Computed values

Formula & Symmetry & Method & Result \\
\hline
Mn6Ge2CN & P-4m2 & r²SCAN & nitrogen electric field gradient (V$_{zz}$) -0.63 ×10²¹ V/m²; η$_{Q}$(N) 0.00; abs(C$_{Q}$) for N 0.310 MHz; position of the highest-frequency peak in the nitrogen NQR spectrum 0.232 MHz \\
La$_{6}$AlTe$_{5}$ & C2/m & r²SCAN+rVV10 & aluminum electric field gradient (V$_{zz}$) 0.14 ×10²¹ V/m²; η$_{Q}$(Al) 0.58; abs(C$_{Q}$) for Al 0.502 MHz; position of the highest-frequency peak in the aluminum NQR spectrum 0.142 MHz \\
Ca$_{2}$Pd$_{5}$Zn$_{2}$In & P4/mbm & r²SCAN & wavelength of the dip in R(λ) 530 nm; reflectance R(λ$_{dip}$) 49 % \\
Ca$_3$CdN$_2$O & #123 & r²SCAN & average volume per atom 16.1 Å^3/atom \\